unsupported 8-cation-layer Hf₀.₅Zr₀.₅O₂ (001) slab cleaved from the monoclinic P21/c phase, layer-by-layer Hf/Zr alternation, 2 O per surface exchanged for F (2 F per O) in a 27 Å² cell | r²SCAN+rVV10 (remark: not checked against measurements) | mean cation Bader charge in cation layer 1 (counted from the face with the higher vacuum level): 2.76 e | mean cation Bader charge in cation layer 2 (counted from the face with the higher vacuum level): 2.66 e | mean cation Bader charge in cation layer 3 (counted from the face with the higher vacuum level): 2.66 e | mean cation Bader charge in cation layer 4 (counted from the face with the higher vacuum level): 2.66 e | mean cation Bader charge in cation layer 5 (counted from the face with the higher vacuum level): 2.66 e | mean cation Bader charge in cation layer 6 (counted from the face with the higher vacuum level): 2.66 e
unsupported 4-cation-layer (101) slab cleaved from ferroelectric o-ZrO₂ (Pca21), P ∥ c, 1×2 cell, 1 O²⁻ moved (P− face → P+ face) per 74 Å² | r²SCAN+rVV10 (remark: not checked against measurements; it may have no barrier to the lower form; only metastable) | mean cation Bader charge in cation layer 1 (counted from the polarization's positive face): 2.57 e | mean cation Bader charge in cation layer 2 (counted from the polarization's positive face): 2.65 e | mean cation Bader charge in cation layer 3 (counted from the polarization's positive face): 2.67 e | mean cation Bader charge in cation layer 4 (counted from the polarization's positive face): 2.60 e
unsupported 2-cation-layer (010) slab cleaved from ferroelectric o-HfO₂ (Pca21), P ∥ c, 2 × (O → 2 F) per face, 26 Å² cell | r²SCAN+rVV10 (remark: not checked against measurements; the film left that phase as it relaxed, and what it became depends on the search) | mean cation Bader charge in cation layer 1 (counted from the surface, mean of both faces): 2.76 e
a free-standing (110) film of 4 cation layers cut from rutile (P42/mnm) TiO2, 2×1 cell, with 2 NH3 taken up on each face per 38 Å² cell | r²SCAN+rVV10 (remark: not checked against measurements) | mean cation Bader charge in cation layer 1 (counted from the surface, mean of both faces): 2.33 e | mean cation Bader charge in cation layer 2 (counted from the surface, mean of both faces): 2.35 e